Compound  Space group  Case  Theory  Result  experiment
BaZrSe3  Pnma  -  r2SCAN meta-GGA  density 5.42 g/cc; energy above the lowest-energy combination of other phases 22 meV/atom; atomization energy per atom 4.99 eV per atom  -
CoCrN2  P-4m2  -  DFT (PBEsol)  density 6.03 g/cc; energy above the lowest-energy combination of other phases 79 meV/atom; density of states at the Fermi level 0.71 per eV per atom  -
Ruddlesden-Popper Sr2TiO4  I4/mmm  -  r2SCAN meta-GGA  density 5.01 g/cc; energy above the lowest-energy combination of other phases -11 meV/atom; atomization energy per atom 6.15 eV per atom  density 4.7 g/cm³
Ni2Sc2O5  Pbam  -  r2SCAN+U  density 5.17 g/cc; energy above the lowest-energy combination of other phases 82 meV/atom  -
Cd2TiF6  R-3  -  r2SCAN+U  density 3.69 g/cc; energy above the lowest-energy combination of other phases 61 meV/atom  -
Be13C5N2  P-3m1  -  r2SCAN meta-GGA  density 2.42 g/cc; energy above the lowest-energy combination of other phases 49 meV/atom; atomization energy per atom 5.32 eV per atom  -
Ta4Fe4Ru4Al3Sn  P-43m  -  r2SCAN meta-GGA  density 11.41 g/cc; energy above the lowest-energy combination of other phases 93 meV/atom; atomization energy per atom 6.02 eV per atom; density of states at the Fermi level 0.21 per eV per atom  -
MoIrAl3  P-62m  -  r2SCAN meta-GGA  density 8.21 g/cc; energy above the lowest-energy combination of other phases 146 meV/atom; atomization energy per atom 5.22 eV per atom; density of states at the Fermi level 0.43 per eV per atom  -
Ti2Ag  P-3m1  -  r2SCAN meta-GGA  density 6.53 g/cc; atomization energy per atom 4.00 eV per atom; density of states at the Fermi level 0.891 per eV per atom  -
Sr2Mn(CO3)F5  P21/c  -  r2SCAN+U  density 3.96 g/cc; energy above the lowest-energy combination of other phases 10 meV/atom  -
WO  P-3m1  -  r2SCAN meta-GGA  density 12.71 g/cc; atomization energy per atom 6.80 eV per atom; density of states at the Fermi level 0.17 per eV per atom  -
ZnGa2Se4  P21/m  -  r2SCAN+rVV10  density 5.30 g/cc; energy above the lowest-energy combination of other phases 80 meV/atom; atomization energy per atom 3.33 eV per atom  ZnGa2Se4 (phase not stated): density 5.21 g/cm³ (structure assignment uncertain)
perovskite CuSeO3  Pnma  -  r2SCAN+U+rVV10  density 5.54 g/cc; energy above the lowest-energy combination of other phases -13 meV/atom  -
Mg3NiPd12B2  R3m  -  DFT (PBEsol)  density 9.40 g/cc; energy above the lowest-energy combination of other phases 34 meV/atom; density of states at the Fermi level 0.45 per eV per atom  -
Pd2ScO4  I41/a  -  r2SCAN meta-GGA  density 7.03 g/cc; energy above the lowest-energy combination of other phases 33 meV/atom; atomization energy per atom 5.07 eV per atom; density of states at the Fermi level 0.15 per eV per atom  -
Sn2Mo3O8  R3m  without spin polarization  r2SCAN+rVV10  density 5.66 g/cc; atomization energy per atom 5.59 eV per atom  -